{"compound": "interstitial F in a stack of orthorhombic Hf0.5Zr0.5O2 between W(001) electrodes with 6.0 more O per nm²", "system": "2.5 Å from the electrode's outer plane at interface 1, 7.5×10¹³ per cm²", "method": "r2SCAN meta-GGA", "remark": "one site in one model; the defect moves or rebonds away from this site; includes a wider rearrangement of the stack; not checked against measurements", "formation energy at the electrode's Fermi level (against F2 molecules) [eV]": -5.26}
{"compound": "OH adsorbed on bare Ni(111)", "system": "coverage 1.20 per nm², intact", "method": "rev-vdW-DF2", "remark": "the same calculation in r2SCAN+rVV10 missed its lab check", "adsorption energy (negative if bound) [eV]": -3.46}